Simulation summary

MoCl5 adsorbed on a full inhibitor layer of (dimethylamino)dimethyl(octyl)silane (bound by SiMe2(nOct)(NMe2) + H* → SiC10H23* + C2H7N; 2.8 per nm²) on amorphous SiO₂ with 4.1 OH/nm² (1.45 nm² cell) was studied in r²SCAN+rVV10 (remark: one patch of a glass that a learned potential made; the slab has a lower form), where its shortest distance from the molecule's Cl to an inhibitor's H equals 2.80 Å, its height of the precursor's Mo above the undisturbed layer's top heavy atom equals -4.9 Å and its net Bader charge of the adsorbed molecule equals -0.02 e.
MoCl5 adsorbed on a full inhibitor layer of methanesulfonic acid (bound by MeSO3H → CH3SO3* + ½ H2; 5.6 per nm²) on bare TiN(100) slab (1.78 nm² cell) was studied in r²SCAN+rVV10 (remark: the adsorbed precursor is ionized, so this holds only at about one per cell), where its shortest distance from the molecule's Cl to an inhibitor's H equals 2.65 Å, its height of the precursor's Mo above the undisturbed layer's top heavy atom equals 3.7 Å and its net Bader charge of the adsorbed molecule equals -0.57 e.
Within r²SCAN+rVV10, MoCl5 adsorbed on a full inhibitor layer of hexanethiol (bound by HexSH → C6H13S* + ½ H2; 5.9 per nm²), less one molecule per cell, on clean Mo(110) (1.54 nm² cell) (remark: it binds more strongly between the inhibitors; the adsorbed precursor is ionized, so this holds only at about one per cell; the reference layer relaxed to a lower form) is found to have a shortest distance from the molecule's Cl to an inhibitor's H of 2.79 Å, a height of the precursor's Mo above the undisturbed layer's top heavy atom of 2.2 Å and a net Bader charge of the adsorbed molecule of -0.66 e.